{"compound": "breaking of the Si-N bond of the SiN_x model cluster Si(NHSiH3)2F-NHSiH3 by the H3PO4/H3O⁺ pair in water", "system": "3 extra explicit H2O, [preassociated etchant] = 1 M, associative mechanism", "method": "LC-ωPBE-D3(BJ)/SMD//B3LYP-D4", "remark": "this method missed its lab check", "Gibbs free energy of the reactant complex relative to the separated reactants at 25 °C [kJ mol⁻¹]": 16.2, "ΔG‡(TS1) vs. separated reactants (Si–O formation, 25 °C) [kJ mol⁻¹]": 27.0, "Gibbs free energy of the intermediate (adduct) relative to the separated reactants at 25 °C [kJ mol⁻¹]": -8.1, "Gibbs energy at 25 °C of the second transition state, where the silicon–nitrogen bond breaks, referenced to infinitely separated reactants [kJ mol⁻¹]": 9.9}
{"compound": "Sn-O bond scission by aqueous HF2⁻ in SnF3-OSi(OH)3 (a model cluster for Sn silicate)", "system": "extra explicit waters: 3, etchant: 1 M, path: new group binds to the metal first", "method": "ωB97M-V/SMD//B3LYP-D4", "remark": "this method missed its lab check; includes the metal's uptake of water; the metal may hold too few waters; forms with a further bridge, which can be much lower, were left out", "Gibbs free energy of the reactant complex relative to the separated reactants at 25 °C [kJ mol⁻¹]": -138.5, "ΔG‡(TS1) vs. separated reactants (Sn–F formation, 25 °C) [kJ mol⁻¹]": -89.2, "relative Gibbs energy of intermediate 1 (bond intact, new group other than H2O on the metal center, 25 °C, separated reactants = 0) [kJ mol⁻¹]": -151.8, "ΔG_TS2 (Sn-F bond forming + H transfer, T = 25 °C, relative to the free reactants) [kJ mol⁻¹]": -99.7, "G(INT2) − G(separated reactants) at 25 °C (bond intact, new non-aqua ligand on the metal) [kJ mol⁻¹]": -161.8, "free energy of the third transition state (2 hydrogen transfers) relative to the isolated reactants at 25 °C [kJ mol⁻¹]": -161.2}
{"compound": "H3PO4-mediated Si–O bond scission in the SiO2 model cluster Si(OSiH3)(OH)2-OSiH3 in water", "system": "6 extra explicit H2O, [etchant] = 1 M, associative pathway", "method": "PBE0-D3(BJ)/SMD//B3LYP-D4", "remark": "this method missed its lab check", "Gibbs free energy of the reactant complex relative to the separated reactants at 25 °C [kJ mol⁻¹]": 19.1, "ΔG‡(TS1) vs. separated reactants (Si–O formation, 25 °C) [kJ mol⁻¹]": 68.8, "Gibbs free energy of the first intermediate (adduct) relative to the separated reactants at 25 °C [kJ mol⁻¹]": 58.4, "G(TS2) − G(separated reactants) for H transfer at 25 °C [kJ mol⁻¹]": 71.0, "ΔG(separated reactants → adduct Int2) at 25 °C [kJ mol⁻¹]": 64.1, "TS3 free energy vs. free reactants (Si-O bond rupture, 25 °C) [kJ mol⁻¹]": 69.6}
{"compound": "F⁻ attack on a Si(OSiH3)F2-OSiH3 cluster representing SiO2 with Si–O bond rupture in aqueous medium", "system": "2 extra explicit H2O, [etchant] = 1 M, associative pathway", "method": "ωB97M-V/SMD//B3LYP-D4", "remark": "this method missed its lab check", "Gibbs free energy of the reactant complex relative to the separated reactants at 25 °C [kJ mol⁻¹]": 32.7, "Gibbs free energy of the first intermediate (adduct) relative to the separated reactants at 25 °C [kJ mol⁻¹]": -27.0, "G_rel(TS2) at 25 °C (Si–O bond making, isolated reactants = 0) [kJ mol⁻¹]": 0.1, "ΔG(separated reactants → adduct Int2) at 25 °C [kJ mol⁻¹]": -2.4, "free energy of the third transition state (2 hydrogen transfers) relative to the isolated reactants at 25 °C [kJ mol⁻¹]": 37.7, "Gibbs energy of the third reaction intermediate (adduct) minus the summed Gibbs energies of the individual reactants at 25 °C [kJ mol⁻¹]": 21.4}
{"compound": "F⁻-mediated aqueous cleavage, with NH4⁺, of the Si-Si bond of SiH2-Si on a cage edge, in a ten-atom silicon cluster model capped with H mimicking a (100) face", "system": "3 extra explicit H2O, [preassociated etchant] = 1 M, associative mechanism", "method": "ωB97M-V/SMD//B3LYP-D4", "remark": "this method missed its lab check", "Gibbs free energy of the reactant complex relative to the separated reactants at 25 °C [kJ mol⁻¹]": 27.6, "ΔG‡(TS1) vs. separated reactants (Si–F formation, 25 °C) [kJ mol⁻¹]": 54.6, "Gibbs free energy of the first intermediate (adduct) relative to the separated reactants at 25 °C [kJ mol⁻¹]": 49.1, "ΔG_TS2 (Si-Si breaking, T = 25 °C, relative to the free reactants) [kJ mol⁻¹]": 87.6, "G(INT2) − G(separated reactants) at 25 °C (bond broken, new group on the center) [kJ mol⁻¹]": 70.2, "Gibbs free energy of TS3 (Si–O bond formation with H transfer) relative to the separated reactants at 25 °C [kJ mol⁻¹]": 96.6}
{"compound": "aqueous-phase Si–O bond scission by H3PO4 + H3O⁺ in the SiO2 model cluster Si(OSiH3)(OH)2-OH", "system": "3 extra explicit H2O, [preassociated etchant] = 1 M, associative mechanism", "method": "r²SCAN-D4/SMD//B3LYP-D4", "remark": "this method missed its lab check", "Gibbs free energy of the reactant complex relative to the separated reactants at 25 °C [kJ mol⁻¹]": 19.9, "free energy of activation from the separated reactants to the first transition state at 25 °C (Si–O bond formation with 2 hydrogen transfers) [kJ mol⁻¹]": 66.7, "Gibbs free energy of the first intermediate (adduct) relative to the separated reactants at 25 °C [kJ mol⁻¹]": 45.7, "ΔG(separated reactants → adduct Int2) at 25 °C [kJ mol⁻¹]": 47.8, "Gibbs energy at 25 °C of the second transition state, where the silicon–oxygen bond breaks, referenced to infinitely separated reactants [kJ mol⁻¹]": 55.8, "G_rel of the product complex (25 °C, reference: infinitely separated reactants) [kJ mol⁻¹]": 21.3}
{"compound": "Si-O hydrolysis step in acidic wet etching of SiO2 (modeled by the Si(OH)3-OSi(OH)3 cluster) with aqueous H3O⁺", "system": "6 extra explicit H2O, [etchant] = 1 M, associative pathway", "method": "ωB97M-V/C-PCM//B3LYP-D4", "remark": "this method missed its lab check; probably too high, as the hydronium must stay beside the bond", "Gibbs free energy of the reactant complex relative to the separated reactants at 25 °C [kJ mol⁻¹]": 11.7, "Gibbs free energy of the intermediate (adduct) relative to the separated reactants at 25 °C [kJ mol⁻¹]": 59.8, "G(TS2) − ΣG(isolated reactants) for Si–O bond breaking with 2 H transfers at 25 °C [kJ mol⁻¹]": 80.1, "G_rel of the product complex (25 °C, reference: infinitely separated reactants) [kJ mol⁻¹]": 32.4}
{"compound": "F⁻ attack on a WO2(OH)-OWO2OH cluster representing WO3 with W–O bond rupture in aqueous medium", "system": "extra explicit waters: 4, etchant: 1 M, path: new group binds to the metal first", "method": "PBE0-D3(BJ)/SMD//B3LYP-D4", "remark": "this method missed its lab check; includes the metal's uptake of water; the metal may hold too few waters; forms with a further bridge, which can be much lower, were left out", "Gibbs free energy of the reactant complex relative to the separated reactants at 25 °C [kJ mol⁻¹]": -43.9, "Gibbs energy of activation for TS1 measured from the separated reactants (W-F formation and H transfer, 25 °C) [kJ mol⁻¹]": -38.8, "relative Gibbs energy of intermediate 1 (bond intact, new group other than H2O on the metal center, 25 °C, separated reactants = 0) [kJ mol⁻¹]": -74.3, "G(TS2) − G(separated reactants) for H transfer at 25 °C [kJ mol⁻¹]": -48.7, "G(INT2) − G(separated reactants) at 25 °C (bond intact, new non-aqua ligand on the metal) [kJ mol⁻¹]": -50.8, "TS3 free energy vs. free reactants (W-O bond rupture, 25 °C) [kJ mol⁻¹]": -39.2}
{"compound": "the aqueous oxidation of the Ge-Si bond of GeH2(OH)-SiH3 (a cluster model of SiGe) by H2SO5", "system": "3 further explicit waters, etchant at 1 mol/L, its parts already together, multistep oxidation", "method": "r²SCAN-D4/SMD//B3LYP-D4", "remark": "this method missed its lab check", "Gibbs free energy of the reactant complex relative to the separated reactants at 25 °C [kJ mol⁻¹]": 10.1, "ΔG(INT) vs. separated reactants (bond intact, 25 °C) [kJ mol⁻¹]": 66.8, "Gibbs energy of the second transition state relative to the separated reactants (Ge-O forms, Ge-Si breaks, O-O breaks and H transfer, 25 °C) [kJ/mol]": 63.0, "G_rel of the product complex (25 °C, reference: infinitely separated reactants) [kJ mol⁻¹]": -437.9}
{"compound": "NH4⁺-assisted Mo–O cleavage by aqueous HF2⁻ in the MoO2(OH)-OMoO2OH model of MoO3", "system": "3 extra explicit H2O, [preassociated etchant] = 1 M, via initial coordination of the entering group to the metal", "method": "ωB97M-V/C-PCM//B3LYP-D4", "remark": "this method missed its lab check; includes the metal's uptake of water; the metal may hold too few waters; forms with a further bridge, which can be much lower, were left out", "Gibbs free energy of the reactant complex relative to the separated reactants at 25 °C [kJ mol⁻¹]": -15.1, "Gibbs free energy change from the separated reactants to the bond-intact intermediate bearing a new non-water ligand on the metal center at 25 °C [kJ mol⁻¹]": -58.0, "G_rel of the product complex (25 °C, reference: infinitely separated reactants) [kJ mol⁻¹]": -20.9}
{"compound": "the aqueous oxidation of the Ge-Si bond of Ge(OH)2-Si on an edge of a ten-atom cage cut from silicon and capped with H, as on a (100) face, with Si elsewhere (a cluster model of SiGe) by peracetic acid", "system": "3 further explicit waters, etchant at 1 mol/L, multistep oxidation", "method": "ωB97M-V/SMD//B3LYP-D4", "remark": "this method missed its lab check", "Gibbs free energy of the reactant complex relative to the separated reactants at 25 °C [kJ mol⁻¹]": 9.9, "ΔG‡(TS1) vs. separated reactants (Si–O formation, 25 °C) [kJ mol⁻¹]": 92.0, "ΔG(INT) vs. separated reactants (bond intact, 25 °C) [kJ mol⁻¹]": 70.0, "Gibbs energy of the second transition state relative to the separated reactants (Ge-O forms, Ge-Si breaks and O-O breaks, 25 °C) [kJ/mol]": 76.9, "G_rel of the product complex (25 °C, reference: infinitely separated reactants) [kJ mol⁻¹]": -429.0}
{"compound": "the aqueous oxidation of the Si-H bond of SiH(SiH3)2-H (a cluster model of silicon) by HO2⁻", "system": "no further explicit waters, etchant at 1 mol/L, multistep oxidation", "method": "r²SCAN-D4/SMD//B3LYP-D4", "remark": "this method missed its lab check; with so few waters the separated reactants lie too high, so the etchant seems too reactive", "Gibbs free energy of the reactant complex relative to the separated reactants at 25 °C [kJ mol⁻¹]": 22.5, "Gibbs free energy of the intermediate (adduct) relative to the separated reactants at 25 °C [kJ mol⁻¹]": -17.0, "TS2 free energy at 25 °C referenced to infinitely separated reactants (H-O bond making, Si-H and O-O bond breaking) [kJ mol⁻¹]": -0.8, "G_rel of the product complex (25 °C, reference: infinitely separated reactants) [kJ mol⁻¹]": -431.2}